First-principles data

r2SCAN meta-GGA predicts that Sr2In2Sn3 (space group C2/m) has a density of states at the Fermi energy including spin-orbit interaction of 0.38 per eV per atom. r2SCAN meta-GGA gives Sc6Si2Se3S (space group C2/m) a L* (CIELAB colour) of 69, an a* coordinate in CIELAB color space of 1, a CIELAB b* of 8 and a C* value in CIELAB color space of 8.